Compound; Case; Method; Remark; log10 of the elementary-step rate constant in s⁻¹ from the adsorbed state at T = 250 °C; log10 of the elementary-step rate constant in s⁻¹ from the adsorbed state at T = 600 °C
α-cristobalite SiO2(101) at a single-silanol coverage of 4.9 groups/nm²; etch step (*O)3SiCl + HF(g) + H2O(g) → (*O)3SiF + HCl(g) + H2O(g) (HF replacing Cl, with H2O as the proton's relay), in-plane cell area of 1.63 nm²; transition-state theory on RPBE//r2SCAN+rVV10; r2SCAN+rVV10 missed its lab check on barriers; -2.4; 3.4